r2SCAN+rVV10 gives Cs2Se3 [Cmc21] a net magnetic moment of 0.00 μB/atom. HSE06 hybrid DFT predicts that ThOTe (thorium oxytelluride) [#129] has a net magnetic moment of 0.00 μB/atom. vdW-DF-cx predicts that As1 Ge1 Pr2 [#63] (remark: 4f moments left out) has a net magnetic moment of 0.00 μB/atom. r2SCAN meta-GGA gives NiCo2S4 (nickel cobalt sulfide) [#227] a net magnetic moment of 0.00 μB/atom. r2SCAN meta-GGA gives Fe3 Ni8 [#12] a net magnetic moment of 1.32 μB/atom. r2SCAN meta-GGA predicts that Ca3 H2 Mg1 [#63] (remark: the magnetic order is undecided) has a net magnetic moment of 0.03 μB/atom. r2SCAN+rVV10 predicts that SnSb2Te3 [P3m1] has a net magnetic moment of 0.00 μB/atom. r2SCAN meta-GGA gives Al3 Hf2 Mo1 [#194] (remark: the magnetic order is undecided) a net magnetic moment of 0.00 μB/atom. r2SCAN+rVV10 predicts that YBiSe3 [R3m] has a net magnetic moment of 0.00 μB/atom. r2SCAN meta-GGA predicts that SnO2 (tin dioxide) [#43] has a net magnetic moment of 0.00 μB/atom. r2SCAN+rVV10 predicts that As3 S6 Sc1 [#148] has a net magnetic moment of 0.00 μB/atom. PBE0 gives B1 Be1 Li1 O3 [#2] a net magnetic moment of 0.00 μB/atom. HSE06 hybrid DFT gives Cu1 K1 Nd2 S4 [#63] (remark: 4f moments left out) a net magnetic moment of 0.00 μB/atom. r2SCAN+U predicts that 3R-CuRhO2 has a net magnetic moment of 0.00 μB/atom. r2SCAN+rVV10 gives Ba5 Hf4 S13 [#139] a net magnetic moment of 0.00 μB/atom. r2SCAN+U gives Ge2 Mg1 O8 Rh2 [#44] a net magnetic moment of 0.00 μB/atom. r2SCAN meta-GGA gives Hf1 Mg1 N2 [#166] a net magnetic moment of 0.00 μB/atom. r2SCAN meta-GGA gives C1 O2 Ti6 [#162] a net magnetic moment of 0.00 μB/atom. r2SCANh predicts that Ge1 O5 Sn3 [#4] has a net magnetic moment of 0.00 μB/atom. r2SCAN meta-GGA gives B4 Cr1 Nd1 [#55] (remark: 4f moments left out) a net magnetic moment of 0.00 μB/atom. r2SCAN+rVV10 gives KInSe2 [I-42d] a net magnetic moment of 0.00 μB/atom. r2SCAN meta-GGA gives Er2 Ir3 Si1 [#166] (remark: 4f moments left out) a net magnetic moment of 0.00 μB/atom. r2SCAN meta-GGA gives Hf4 N5 Sc1 [#87] a net magnetic moment of 0.00 μB/atom. r2SCAN+U gives Nb4 O12 Sr1 V1 [#1] a net magnetic moment of 0.00 μB/atom.